* Ti4CuAg in #123, keeping the Ti4AuAg lattice: DFT-LDA density of states N(E) averaged over approximately E_F ± 0.2 eV 0.707 states/eV per atom
* PtCu2Al in #123: GGA-PBEsol density of states N(E) averaged over approximately E_F ± 0.2 eV 0.396 states/eV per atom, ⟨v_F⟩ 6.522 10⁵ m/s, modulus of rigidity (Hill average) 66.57 GPa, Hill-averaged Young's modulus 178.5 GPa, C11 243.9 GPa, C12 176.4 GPa
* TiVGe in #129: HSE12 density of states N(E) averaged over approximately E_F ± 0.2 eV 0.399 states/eV per atom
* α′-Ag3In in #221, uniaxial strain ε = -0.5% along [111]: WC density of states N(E) averaged over approximately E_F ± 0.2 eV 0.298 states/eV per atom, ⟨v_F⟩ 12.22 10⁵ m/s
* SnCd3STe3 in #6: N12 density of states N(E) averaged over approximately E_F ± 0.2 eV 0.185 states/eV per atom
* VCuAl2 in P4/mmm: SCAN density of states N(E) averaged over approximately E_F ± 0.2 eV 0.369 states/eV per atom, ⟨v_F⟩ 4.111 10⁵ m/s
* PdNiIn in #129: r2SCAN meta-GGA density of states N(E) averaged over approximately E_F ± 0.2 eV 0.555 states/eV per atom
* ScCoC2 in #38: r2SCAN meta-GGA density of states N(E) averaged over approximately E_F ± 0.2 eV 0.360 states/eV per atom, isotropically averaged Drude plasma energy 2.906 eV, direction-averaged ρλ 18.41 10⁻¹⁶ Ω m²
* CuIn2 in #129, keeping the AuIn2 lattice: mBEEF density of states N(E) averaged over approximately E_F ± 0.2 eV 0.408 states/eV per atom
* SrCr2C2 in #139, -1% (001) biaxial strain: r²SCAN+rVV10 density of states N(E) averaged over approximately E_F ± 0.2 eV 0.584 states/eV per atom, degree of spin polarisation around E_F 37.65 %, maximum local spin moment 1.672 μB
* YRhPt in #74, keeping the LaRhPt lattice: r2SCAN meta-GGA density of states N(E) averaged over approximately E_F ± 0.2 eV 0.850 states/eV per atom, isotropically averaged Drude plasma energy 4.071 eV, direction-averaged ρλ 12.08 10⁻¹⁶ Ω m²
* SrAuPtSi2 in #119, keeping the SrAuCuSi2 lattice: GGA-PBEsol density of states N(E) averaged over approximately E_F ± 0.2 eV 0.480 states/eV per atom, isotropically averaged Drude plasma energy 5.159 eV, intraband plasma frequency ω_p (E ∥ ab) 5.174 eV, ħω_p,c 5.129 eV, direction-averaged ρλ 13.13 10⁻¹⁶ Ω m², bulk resistivity × MFP, basal plane 13.02 10⁻¹⁶ Ω m²
* Nb5Ga in #10, uniaxial strain ε = +1.5% along [100]: r2SCAN meta-GGA density of states N(E) averaged over approximately E_F ± 0.2 eV 0.830 states/eV per atom
* VCoGe in P63/mmc, -1.6% biaxial strain in the (0001) plane: GGA-PBEsol (remark: doubtful: the average over energy may be far from the value at the Fermi level itself, and can even change the other way) density of states N(E) averaged over approximately E_F ± 0.2 eV 1.039 states/eV per atom
* Ba2SrCaCd in #123: r2SCAN meta-GGA density of states N(E) averaged over approximately E_F ± 0.2 eV 1.493 states/eV per atom, isotropically averaged Drude plasma energy 2.166 eV, intraband plasma frequency ω_p (E ∥ ab) 2.118 eV, ħω_p,c 2.259 eV, direction-averaged ρλ 30.23 10⁻¹⁶ Ω m², bulk resistivity × MFP, basal plane 33.44 10⁻¹⁶ Ω m²
* Ti3Cu2 in I4/mmm: vdW-DF2 density of states N(E) averaged over approximately E_F ± 0.2 eV 1.075 states/eV per atom
* TiMnCoSn in F-43m, +3% biaxial strain in the (001) plane, other dimensions held: DFT-LDA density of states N(E) averaged over approximately E_F ± 0.2 eV 0.354 states/eV per atom, ⟨v_F⟩ 1.563 10⁵ m/s, E(ε) − E(0) 32.09 meV/atom, ⟨σ_∥⟩ (tension positive) 12.84 GPa
* ZnPtSn in #216: r2SCAN meta-GGA density of states N(E) averaged over approximately E_F ± 0.2 eV 0.362 states/eV per atom, ⟨v_F⟩ 11.46 10⁵ m/s, isotropically averaged Drude plasma energy 8.116 eV, direction-averaged ρλ 8.807 10⁻¹⁶ Ω m²
* NbMoCo6 in P4/mmm: PBEsol+SOC density of states N(E) averaged over approximately E_F ± 0.2 eV 1.051 states/eV per atom, maximum local spin moment 1.031 μB, max. abs. orbital moment on a single atom 0.053 μB
* TaAl2 in Cmmm: GGA-PBEsol density of states N(E) averaged over approximately E_F ± 0.2 eV 0.453 states/eV per atom
* AgGeP in R3m: GGA-PBEsol density of states N(E) averaged over approximately E_F ± 0.2 eV 0.331 states/eV per atom, ⟨v_F⟩ 7.297 10⁵ m/s
* LaCoNiAs2 in #119, uniaxial strain ε = -3% along [001]: GGA-PBEsol density of states N(E) averaged over approximately E_F ± 0.2 eV 0.849 states/eV per atom, degree of spin polarisation around E_F -38.18 %, maximum local spin moment 0.409 μB, E(ε) − E(0) 3.603 meV/atom, longitudinal stress in uniaxial tension (+) or compression (−) -2.637 GPa
* Pd3In in #25, keeping the Pd3Ag lattice: r2SCAN meta-GGA density of states N(E) averaged over approximately E_F ± 0.2 eV 0.516 states/eV per atom, ⟨v_F⟩ 5.060 10⁵ m/s
* TaPt5 in #12, ε_biax = +3% in the (001) plane, all other strains zero: DFT-LDA density of states N(E) averaged over approximately E_F ± 0.2 eV 0.737 states/eV per atom
* Mg2Sc2Ag3Zn in #115: SG4 density of states N(E) averaged over approximately E_F ± 0.2 eV 0.621 states/eV per atom
* Mg3Ir2RhSn3 in P-62m, on the lattice of Mg3Ir2RhGa3: SG4 density of states N(E) averaged over approximately E_F ± 0.2 eV 0.368 states/eV per atom
* YTi2N3 in I4/mmm, on the lattice of YZr2N3: rev-vdW-DF2 density of states N(E) averaged over approximately E_F ± 0.2 eV 0.478 states/eV per atom
* AlPt5P in #123: r2SCAN meta-GGA density of states N(E) averaged over approximately E_F ± 0.2 eV 0.136 states/eV per atom
* AuCu2Zn in #47: HSE06 hybrid DFT (remark: doubtful: the k-mesh, or the interpolation on it, may be too coarse) density of states N(E) averaged over approximately E_F ± 0.2 eV 0.222 states/eV per atom, ⟨v_F⟩ 12.20 10⁵ m/s
* Y5Ge in #12: r2SCAN meta-GGA density of states N(E) averaged over approximately E_F ± 0.2 eV 1.367 states/eV per atom
* ZrHf2Mo in #123: LAK density of states N(E) averaged over approximately E_F ± 0.2 eV 1.524 states/eV per atom, ⟨v_F⟩ 3.017 10⁵ m/s
* CoNi2Cd3 in #123: HSE06 hybrid DFT density of states N(E) averaged over approximately E_F ± 0.2 eV 0.389 states/eV per atom